First-principles data

the aqueous conversion of [Ru(C6H4O2)2(H2O)2]⁻ (octahedral, doublet, ligand bound by 4 phenolic O) to [Ru(C6H4O2)2]⁻ (square planar, quartet, ligand bound by 4 phenolic O) (balanced by liquid water; ligand, in any protonation state: catecholate) was studied in PBE0-D3(BJ)/SMD//B3LYP-D4 with no outer waters (remark: not checked against measurements), where its Gibbs energy change under standard-state conditions at 25 °C equals 9.1 kJ/mol.
the aqueous conversion of [RuF3(H2O)3]⁺ (octahedral, triplet) to [RuF3(H2O)4]⁺ (capped octahedral, singlet) (balanced by liquid water) was studied in r²SCAN-D4/SMD//B3LYP-D4 with no outer waters (remark: not checked against measurements), where its Gibbs energy change under standard-state conditions at 25 °C equals 100.5 kJ/mol.
the aqueous conversion of [Zn(C4H4O6)(OH)(H2O)3]⁻ (distorted trigonal bipyramidal, singlet, ligand bound by 1 carboxyl O, protonated at alcohol O ×2) to [Zn(C4H4O6)(OH)(H2O)2]⁻ (trigonal bipyramidal, singlet, ligand bound by 1 alcohol OH and 1 carboxyl O, protonated at alcohol O and coordinated alcohol O) (balanced by liquid water; ligand, in any protonation state: L-tartrate) was studied in ωB97M-V/SMD//B3LYP-D4 with no outer waters (remark: not checked against measurements), where its Gibbs energy change under standard-state conditions at 25 °C equals -8.9 kJ/mol.
Within ωB97M-V/SMD//B3LYP-D4 with no outer waters, the aqueous conversion of [Hf(NH2O)(OH)3(H2O)2] (distorted pentagonal bipyramidal, singlet, ligand bound by 1 O on N and 1 amine N) to [Hf(NH2O)(OH)3(H2O)] (trigonal prismatic, singlet, ligand bound by 1 O on N and 1 amine N) (balanced by liquid water; ligand, in any protonation state: hydroxylamine) (remark: not checked against measurements) is found to have a Gibbs energy change under standard-state conditions at 25 °C of 8.3 kJ/mol.